At the r2SCAN level, half-Heusler FeTaSb shows an elastic constant (C11) of 359 GPa, an elastic constant (C12) of 105 GPa and an elastic constant (C44) of 83.4 GPa.

According to r2SCAN, Pt2Pd2W in C2/m has an elastic constant (C11) of 407 GPa, an elastic constant (C12) of 232 GPa, an elastic constant (C13) of 173 GPa, an elastic constant (C22) of 368 GPa, an elastic constant (C23) of 208 GPa and an elastic constant (C33) of 370 GPa.

At the r2SCAN+rVV10 level, FeC6H2O4N2·2H2O in P-1 shows an elastic constant (C45) of -7.8 GPa, an elastic constant (C46) of -6.2 GPa and an elastic constant (C56) of 7.5 GPa.

At the r2SCAN+rVV10 level, ZrTe in P4/nmm shows an elastic constant (C11) of 157 GPa, an elastic constant (C12) of 75.6 GPa, an elastic constant (C13) of 22.8 GPa, an elastic constant (C33) of 43.5 GPa, an elastic constant (C44) of 25.2 GPa and an elastic constant (C66) of 93.1 GPa.

According to r2SCAN, Bi2AuRh in P-3m1 has an elastic constant (C11) of 125 GPa, an elastic constant (C12) of 82.9 GPa, an elastic constant (C13) of 71.4 GPa, an elastic constant (C33) of 163 GPa, an elastic constant (C44) of 23.2 GPa and an elastic constant (C14) of 5.1 GPa.

At the r2SCAN level, AlIr2YCa in Imm2 shows an elastic constant (C11) of 192 GPa, an elastic constant (C12) of 105 GPa, an elastic constant (C13) of 78.6 GPa, an elastic constant (C22) of 226 GPa, an elastic constant (C23) of 59.3 GPa and an elastic constant (C33) of 154 GPa.

At the r2SCAN level, Rh4MgCa2P3 in P-4m2 shows an elastic constant (C11) of 199 GPa, an elastic constant (C12) of 96.5 GPa, an elastic constant (C13) of 108 GPa, an elastic constant (C33) of 199 GPa, an elastic constant (C44) of 55.5 GPa and an elastic constant (C66) of 77.9 GPa.

At the r2SCAN level, PtIrSr6Ba2 in Fm-3m shows an elastic constant (C11) of 46.1 GPa, an elastic constant (C12) of 11.2 GPa and an elastic constant (C44) of 10.5 GPa.

According to r2SCAN+rVV10, GaPSe2S2 in P222 has an elastic constant (C44) of 3.1 GPa, an elastic constant (C55) of 9.0 GPa and an elastic constant (C66) of 0.0 GPa.

According to r2SCAN, MgIn2F4 in C2/c has an elastic constant (C44) of 24.7 GPa, an elastic constant (C55) of 13.8 GPa, an elastic constant (C66) of 1.1 GPa, an elastic constant (C15) of -6.3 GPa, an elastic constant (C25) of -4.9 GPa and an elastic constant (C35) of -10.1 GPa.

According to r2SCAN, Eu3Ga2 in C2/c has an elastic constant (C44) of 17.3 GPa, an elastic constant (C55) of 23.8 GPa, an elastic constant (C66) of 19.2 GPa, an elastic constant (C15) of -15.9 GPa, an elastic constant (C25) of 11.6 GPa and an elastic constant (C35) of 0.9 GPa.

According to r2SCAN+U, Ti2In3FeO10 in P21 has an elastic constant (C11) of 397 GPa, an elastic constant (C12) of 168 GPa, an elastic constant (C13) of 117 GPa, an elastic constant (C22) of 324 GPa, an elastic constant (C23) of 115 GPa and an elastic constant (C33) of 268 GPa.

According to r2SCAN, In12RhY4 in Im-3m has an elastic constant (C11) of 121 GPa, an elastic constant (C12) of 44.3 GPa and an elastic constant (C44) of 37.0 GPa.

At the r2SCAN level, FeCoS4 in P21/c shows an elastic constant (C46) of -2.1 GPa.

According to r2SCAN+rVV10, GaCsSe3 in P21/c has an elastic constant (C46) of 1.2 GPa.

According to r2SCAN+rVV10, Tl2SiSeS2 in P-1 has an elastic constant (C11) of 44.9 GPa, an elastic constant (C12) of 9.6 GPa, an elastic constant (C13) of 10.7 GPa, an elastic constant (C22) of 38.7 GPa, an elastic constant (C23) of 14.1 GPa and an elastic constant (C33) of 48.3 GPa.

At the r2SCAN+rVV10 level, PbGa2Br8 in C2/m shows an elastic constant (C46) of -1.4 GPa.

At the r2SCAN level, AgPd4 in R-3m shows an elastic constant (C11) of 249 GPa, an elastic constant (C12) of 129 GPa, an elastic constant (C13) of 118 GPa, an elastic constant (C33) of 261 GPa, an elastic constant (C44) of 41.6 GPa and an elastic constant (C14) of -18.1 GPa.

At the r2SCAN level, VTiCP in P-3m1 shows an elastic constant (C11) of 366 GPa, an elastic constant (C12) of 110 GPa, an elastic constant (C13) of 148 GPa, an elastic constant (C33) of 403 GPa, an elastic constant (C44) of 205 GPa and an elastic constant (C14) of -4.9 GPa.

According to r2SCAN, Ga4IrNi3Ca2 in P-4m2 has an elastic constant (C11) of 148 GPa, an elastic constant (C12) of 66.9 GPa, an elastic constant (C13) of 96.7 GPa, an elastic constant (C33) of 131 GPa, an elastic constant (C44) of 40.8 GPa and an elastic constant (C66) of 39.4 GPa.

At the r2SCAN+rVV10 level, Sn5PtSe4 in I4/mmm shows an elastic constant (C11) of 96.5 GPa, an elastic constant (C12) of 69.3 GPa, an elastic constant (C13) of 29.4 GPa, an elastic constant (C33) of 111 GPa, an elastic constant (C44) of 14.3 GPa and an elastic constant (C66) of 61.7 GPa.

At the r2SCAN level, Sr2Ag3In in Cm shows an elastic constant (C46) of 5.0 GPa.

At the r2SCAN level, InNi6Y12 in Im-3 shows an elastic constant (C11) of 103 GPa, an elastic constant (C12) of 38.0 GPa and an elastic constant (C44) of 27.6 GPa.

According to r2SCAN, Rh3Fe5 in Cmmm has an elastic constant (C11) of 322 GPa, an elastic constant (C12) of 154 GPa, an elastic constant (C13) of 155 GPa, an elastic constant (C22) of 363 GPa, an elastic constant (C23) of 114 GPa and an elastic constant (C33) of 360 GPa.